Computed values

[GGA-PBE] ZnCdMg2O4 in P4/mmm, #123, ε_biax = -1.5% in the (100) plane: energy relative to the unstrained cell = 3.908 meV/atom, mean in-plane stress, positive in tension = -3.828 GPa
[DFT-LDA] SnTiPbBaO6 in F-43m, #216, under uniaxial strain of -1.2% in the [001] direction: energy relative to the unstrained cell = 1.663 meV/atom, uniaxial stress, positive in tension = -3.306 GPa
[GGA-PBEsol] CdPbSSe in R3m, #160, ε_biax = +3% in the (11-20) plane: energy relative to the unstrained cell = 11.71 meV/atom, mean in-plane stress, positive in tension = 2.581 GPa
[GFN1-xTB (tight binding)] MoTiS2Se2 in P3m1, #156, under uniaxial strain of -1% in the [1-100] direction (remark: doubtful: it relaxed to a cell whose proportions differ from the given one's by over 8%): energy relative to the unstrained cell = 0.593 meV/atom, uniaxial stress, positive in tension = -1.082 GPa
[PET-MAD-S 1.6 (machine-learned potential)] Ti3PbSr2O9 in P4/mmm, #123, ε_biax = -1% in the (001) plane: energy relative to the unstrained cell = 2.767 meV/atom, mean in-plane stress, positive in tension = -3.773 GPa
[GGA-PBE] ZnSiO3 in C2/m, -1.6% biaxial strain in the (010) plane: energy relative to the unstrained cell = 6.392 meV/atom, mean in-plane stress, positive in tension = -6.384 GPa
[GGA-PBE] Pb6S3SeTe2 in P2/m, #10, ε_biax = -1.5% in the (001) plane: energy relative to the unstrained cell = 2.797 meV/atom, mean in-plane stress, positive in tension = -1.010 GPa
[DFT-LDA] pyrite-type magnesium ditelluride in Pa-3, #205, ε_biax = +1.5% in the (111) plane: energy relative to the unstrained cell = 3.218 meV/atom, mean in-plane stress, positive in tension = 1.191 GPa